DFT results

According to HSE06 hybrid DFT, a neutral interstitial O atom (Oᵢ) in BaAuSn [Imm2, #44] (vs. pure elements, 24 atoms/cell) (remark: doubtful: it includes the strain energy of another functional's geometry) has an E_form of -2.6 eV. According to DFT (PBEsol), Pd₇Al₃ [C2/m, #12] has a density of states N(E) averaged over approximately E_F ± 0.2 eV of 0.304 states/eV per atom, an arithmetic mean of the Voigt and Reuss shear moduli of 64.30 GPa, a Young's modulus (Voigt–Reuss–Hill average) of 172.7 GPa, a VRH Poisson's ratio of 0.343, a polycrystalline longitudinal sound velocity of 5.277 km s⁻¹ and a polycrystalline transverse sound velocity of 2.580 km s⁻¹.